Compound, Space group, Case, Functional, Remark, Result
α-quartz SiO2, P3221, "N on O's site next to interstitial F, in its lowest form at each charge", DD-r²SCAN, the supercell may bias an open shell's anisotropy; not checked against measurements, "lowest principal elastic dipole moment at charge +1 and EF = Ev (positive sign: defect expands the lattice) -0.1 eV; P2 (principal elastic dipole components ordered P1 ≤ P2 ≤ P3, positive = expansive), q = +1, EF = E_VBM 2.3 eV; largest principal value of the elastic dipole tensor in charge state +1 with the Fermi level at the VBM (positive for lattice expansion) 3.5 eV"
"β-Ga2O3:Ta (C2/m, [Ta] = 9.5×10²⁰ cm⁻³, on 2.5% of Ga sites)", -, "ordered array of neutral impurities, 6 nearest-neighbor O, pure host's r2SCAN lattice, spin-orbit coupling neglected", TASK on r²SCAN geometries, the same calculation in HSE06 missed its lab check, "shift of the absorption onset to higher energy on filling the rigid bands of the undoped host with as many electrons 0.982 eV; electron optical mass (pristine host, rigid-band model, same carrier concentration) 0.438 m_0; unscreened plasma energy Ep for an equal density of conduction electrons in the frozen band structure of the undoped crystal 1.73 eV"
gaseous GaC4H12NO in the saturated vapor over solid Ga2(C2H6NO)2(Me)4 (C2H6NO has SMILES CN(C)[O-]), -, "molecular crystal, SG P21/c, 2 f.u./primitive cell", rev-vdW-DF2, "this method missed its lab check on differences between like compounds; melting and decomposition are ignored; this method overstates metal-organics' vapor pressures, on average over tenfold; this functional's sublimation energies depend on the pseudopotentials", mole fraction in the saturated vapor at a total pressure of 1 Torr 0.00070
amorphous InGaZnO_x (In/Ga/Zn molar ratio 1/3/6), -, "In atom (bonded to 6 O at 2.08 to 2.31 Å), pristine, quenched model 2", r²SCAN, "such values missed their lab check, which had only other elements; a learned potential made the glass", nuclear quadrupole interaction constant C_Q(¹¹⁵In) 169 MHz; EFG asymmetry parameter η 0.89
otherwise H-covered Si(001)-2×1, -, "band of the umbrella of SiH3 bonded to Ge (mixed with the umbrella of SiH3 bonded to Si; one mode per cell) at the reacting site after the step Si2H6(g) → SiH3* + SiH3* (at the two atoms of one dimer (bare Si and bare Ge)), 2.4 nm² cell", r²SCAN+rVV10, "not checked against measurements; this method's intensities are noisy on Si and Ge, and weak ones by twofold or more; the product may have lower forms", IR intensity per cell from the dynamic dipole normal to the surface 25 km/mol
2H-WSe2, -, "Ta_i defect, optimal growth conditions for doping, Ta at -0.97 eV on a chemical-potential scale where the pure element is 0", r²SCAN+rVV10 with HSE06 band edges, a lower state may be missing; not checked against measurements, formation energy at the VBM for charge state +3 4.32 eV; formation energy at the VBM for charge state +2 4.36 eV; formation energy at the VBM for charge state +1 5.59 eV; formation energy at the VBM for charge state 0 6.43 eV; formation energy at the VBM for charge state -1 7.80 eV; formation energy at the VBM for charge state -2 9.06 eV
aqueous Si-O scission with H2PO4⁻ as the etching species (Si(OH)F2-OSiH3 cluster for SiO2), -, "3 extra explicit H2O, [etchant] = 1 M, associative pathway", ωB97M-V/C-PCM//B3LYP-D4, this method missed its lab check, "overall free-energy barrier ΔG‡ (25 °C, largest climb from the reactants or any earlier minimum) 35.2 kJ/mol; log10 of the pseudo-first-order Eyring rate constant per bond in s⁻¹ at 25 °C and 1 mol/L etchant 6.6"
the gas-phase dissociation Ta(GeH3)Cl4⁻ → TaCl4 + GeH3⁻, -, -, ωB97M-V//ωB97X-D3(BJ), not checked against measurements, energy of dissociation at 0 K 2.61 eV
single Cu atom adsorbed at the B step edge (triangular microfacet) of Au(111), -, -, transition-state theory on r²SCAN+rVV10, "this method missed its lab check on barriers; only a scale, as the barrier is under 3 kT", rate constant k(250 °C) per path for terrace hops 2.5e+11 s⁻¹; rate constant k(400 °C) per path for terrace hops 4.2e+11 s⁻¹
surface dissociation step TiI2* + * → TiI* + I* on N/Ti-terminated TiN(100), -, -, RPBE//rev-vdW-DF2, this method puts whole depositions too far uphill, reaction energy at infinite separation of the adsorbed species 0.99 eV
a free-standing (100) film of 8 cation layers cut from polar orthorhombic (Pca21) Hf0.5Zr0.5O2, -, "polar axis c, Hf and Zr in alternate planes, with 2 × (O replaced by 2 F) on each face per 26 Å² cell", r²SCAN+rVV10, not checked against measurements, average nearest-neighbour bond length in cation plane 7 starting from the polarisation's positive face 2.142 Å; average nearest-neighbour bond length in cation plane 8 starting from the polarisation's positive face 2.085 Å
wurtzite Al0.67Sc0.33N(0001) film sandwiched between Ti-terminated TiN(111) electrodes under short-circuit conditions, -, "8 cation planes thick, ordered alloy with zigzag chains of the rarer cation, rock-salt TiN strained to fit the film, single domain, with 1/3 N added for each outermost cation at its top interface, polarized away from the top interface, planes counted from the interface that the polarization points away from", r²SCAN+rVV10, not checked against measurements; the electrode is strained by up to 5.6%; an interface reacted, electronic density of states D(EF) in cation layer 7 0.0079 per eV per cation; electronic density of states D(EF) in cation layer 8 0.026 per eV per cation